With r2SCAN meta-GGA, we obtain for Ca2Pt3Ge4 [Cmce] a colour parameter L* of 80, a colour parameter a* of -1, a color parameter b* of 5 and a CIELAB chroma C* of 5.

Calculations on tetragonal Ag2ZnSn [No. 123] with r2SCAN meta-GGA yield a colour parameter L* of 91, a colour parameter a* of -4, a color parameter b* of 0.00 and a CIELAB chroma C* of 4.

With r2SCAN meta-GGA, we obtain for La3Ga2Ge4 [C2/m] a colour parameter L* of 75, a colour parameter a* of 1, a color parameter b* of 3 and a CIELAB chroma C* of 3.

With r2SCAN meta-GGA, we obtain for Sc2MgMo [Pmmm] a colour parameter L* of 77, a colour parameter a* of -4, a color parameter b* of 0.00 and a CIELAB chroma C* of 4.

With r2SCAN meta-GGA, we obtain for YScCTe [P-3m1] a colour parameter L* of 67, a colour parameter a* of 0.00, a color parameter b* of 9 and a CIELAB chroma C* of 9.

With r2SCAN meta-GGA, we obtain for Ca2Mg3Sn4 [Cmce] a colour parameter L* of 77, a colour parameter a* of 1, a color parameter b* of -4 and a CIELAB chroma C* of 5.

With r²SCAN+rVV10, we obtain for monoclinic La6Ru2PdBr3 [No. 12] a colour parameter L* of 67, a colour parameter a* of 5, a color parameter b* of -3 and a CIELAB chroma C* of 6.

With r2SCAN meta-GGA, we obtain for cubic ErAl3 [No. 221] a colour parameter L* of 83, a colour parameter a* of -1, a color parameter b* of -2 and a CIELAB chroma C* of 2.

With r2SCAN meta-GGA, we obtain for orthorhombic Pt5Zn [No. 65] a colour parameter L* of 87, a colour parameter a* of 0.00, a color parameter b* of 3 and a CIELAB chroma C* of 3.

Calculations on HfPt5Sb [P4/mmm] with r2SCAN meta-GGA yield a colour parameter L* of 82, a colour parameter a* of -3, a color parameter b* of -6 and a CIELAB chroma C* of 6.

With r2SCAN meta-GGA, we obtain for fcc Hf a colour parameter L* of 77, a colour parameter a* of 6, a color parameter b* of 9 and a CIELAB chroma C* of 11.

With r2SCAN meta-GGA, we obtain for tetragonal Mg2AuIn2 [No. 139] a colour parameter L* of 95, a colour parameter a* of 1, a color parameter b* of 1 and a CIELAB chroma C* of 1.

With r2SCAN meta-GGA, we obtain for orthorhombic Y6ZnGa2 [No. 71] a colour parameter L* of 77, a colour parameter a* of 0.00, a color parameter b* of 4 and a CIELAB chroma C* of 4.

With r2SCAN meta-GGA, we obtain for tetragonal Y2RhAu3Ga4 [No. 115] a colour parameter L* of 77, a colour parameter a* of 1, a color parameter b* of 4 and a CIELAB chroma C* of 4.

With r2SCAN meta-GGA, we obtain for Zr5CuZn4 [P4/mmm] a colour parameter L* of 79, a colour parameter a* of -1, a color parameter b* of 3 and a CIELAB chroma C* of 3.

With r2SCAN meta-GGA, we obtain for orthorhombic LiHfSnS4 [No. 74] a colour parameter L* of 59, a colour parameter a* of 0.00, a color parameter b* of 8 and a CIELAB chroma C* of 8.

Calculations on cubic Nb6RuIr [No. 200] with r2SCAN meta-GGA yield a colour parameter L* of 85, a colour parameter a* of -3, a color parameter b* of 2 and a CIELAB chroma C* of 3.

Calculations on tetragonal Mg5Pd2ZnIn2 [No. 127] with r2SCAN meta-GGA yield a colour parameter L* of 92, a colour parameter a* of 0.00, a color parameter b* of 2 and a CIELAB chroma C* of 2.

Calculations on tetragonal CaAu5Al [No. 119] with r2SCAN meta-GGA yield a colour parameter L* of 84, a colour parameter a* of -3, a color parameter b* of 8 and a CIELAB chroma C* of 8.

With r2SCAN meta-GGA, we obtain for NiInNbSe3 [P21/m] a colour parameter L* of 71, a colour parameter a* of -2, a color parameter b* of 0.00 and a CIELAB chroma C* of 2.

Calculations on cubic ScNiIrAl [No. 216] with r2SCAN meta-GGA yield a colour parameter L* of 68, a colour parameter a* of 5, a color parameter b* of 1 and a CIELAB chroma C* of 5.

Calculations on Sr2RhSn2 [C2/m] with r2SCAN meta-GGA yield a colour parameter L* of 73, a colour parameter a* of 0.00, a color parameter b* of 3 and a CIELAB chroma C* of 3.

Calculations on cubic NpSn3 [No. 221] with r2SCAN meta-GGA yield a colour parameter L* of 86, a colour parameter a* of -1, a color parameter b* of 4 and a CIELAB chroma C* of 4.

With r2SCAN meta-GGA, we obtain for Ti3SiN [Cmcm] a colour parameter L* of 75, a colour parameter a* of 3, a color parameter b* of 3 and a CIELAB chroma C* of 4.